Simulation summary

Task: estimate the DFT (LDA) result for fluorite-type NiSi₂ (P = 8 GPa).
Answer: density of states within about 0.2 eV of the Fermi energy 0.292 states/eV per atom and ⟨vF⟩ 6.670 10⁵ m/s

Task: estimate the DFT-PBEsol result for monoclinic Ga₂Al₂NSb₃ (Pm, no. 6).
Answer: density of states within about 0.2 eV of the Fermi energy 0.219 states/eV per atom

Task: estimate the DFT-PBEsol result for Ru9Rh (P-6m2) (+1.2% biaxial strain in the (0001) plane).
Answer: density of states within about 0.2 eV of the Fermi energy 0.857 states/eV per atom, strain energy per atom 7.996 meV atom⁻¹ and average in-plane stress (tensile positive) 7.931 GPa

Task: estimate the DFT-PBEsol result for Ir (P = 5 GPa).
Answer: density of states within about 0.2 eV of the Fermi energy 0.877 states/eV per atom and ⟨vF⟩ 8.147 10⁵ m/s

Task: estimate the DFT-PBEsol result for B2 NiAl (-2% strain applied along the [110] axis).
Answer: density of states within about 0.2 eV of the Fermi energy 0.407 states/eV per atom, ⟨vF⟩ 7.092 10⁵ m/s, strain energy per atom 3.862 meV atom⁻¹ and σ_uniaxial (tensile > 0) -5.043 GPa

Q: What does DFT (r2SCAN) give for L12 ScIr₃?
A: The density of states within about 0.2 eV of the Fermi energy is 0.985 states/eV per atom, the G_Hill is 123.7 GPa, the Young's modulus (Voigt–Reuss–Hill average) is 321.3 GPa, the second-order elastic constant C11 is 358.7 GPa, the second-order elastic constant C12 is 218.5 GPa and the second-order elastic constant C44 is 181.0 GPa.

Q: What does DFT-PBEsol give for Ti4NbN5 (C2/m) (-1% biaxial strain in the (010) plane)?
A: The density of states within about 0.2 eV of the Fermi energy is 0.404 states/eV per atom, the strain energy per atom is 3.625 meV atom⁻¹ and the average in-plane stress (tensile positive) is -6.024 GPa.

Q: What does PBE+D3(BJ) give for trigonal PtTe₂ (P3̄m1, no. 164) (-2% equibiaxial strain in (101̄0))?
A: The density of states within about 0.2 eV of the Fermi energy is 0.431 states/eV per atom, the strain energy per atom is 8.017 meV atom⁻¹ and the average in-plane stress (tensile positive) is -2.675 GPa.

Q: What does r²SCAN+rVV10 give for rhombohedral GePb₄C₅ (R3m, no. 160)?
A: The density of states within about 0.2 eV of the Fermi energy is 0.271 states/eV per atom.

Task: estimate the DFT-PBEsol result for orthorhombic ZrTiSi₂ (Cmmm, no. 65).
Answer: density of states within about 0.2 eV of the Fermi energy 0.538 states/eV per atom

Q: What does DFT-PBEsol give for tetragonal SnCdS₂ (P4/mmm, no. 123)?
A: The density of states within about 0.2 eV of the Fermi energy is 0.191 states/eV per atom.

Task: estimate the rSCAN result for rhombohedral CrMoC₂ (R3̄m, no. 166) (-2% equibiaxial strain in (0001)).
Answer: density of states within about 0.2 eV of the Fermi energy 0.454 states/eV per atom, ⟨vF⟩ 3.607 10⁵ m/s, spin polarisation of the electronic states near the Fermi level 31.67 %, max. atomic spin moment ms 2.280 μ_B, strain energy per atom 12.70 meV atom⁻¹ and average in-plane stress (tensile positive) -10.61 GPa

Q: What does DFT (r2SCAN) give for rhombohedral Sb (R-3m) (remark: doubtful)?
A: The density of states within about 0.2 eV of the Fermi energy is 0.057 states/eV per atom.

Q: What does DFT-PBE give for tetragonal MnCoAl₂ (P4/mmm, no. 123)?
A: The density of states within about 0.2 eV of the Fermi energy is 0.670 states/eV per atom, the ⟨vF⟩ is 2.865 10⁵ m/s, the spin polarisation of the electronic states near the Fermi level is -67.83 % and the max. atomic spin moment ms is 1.654 μ_B.

Task: estimate the WC result for orthorhombic VMo₂Si₆ (Fmmm, no. 69).
Answer: density of states within about 0.2 eV of the Fermi energy 0.353 states/eV per atom

Task: estimate the TPSS result for cubic LiMg₂Pt (Fm3̄m, no. 225).
Answer: density of states within about 0.2 eV of the Fermi energy 0.364 states/eV per atom and ⟨vF⟩ 8.266 10⁵ m/s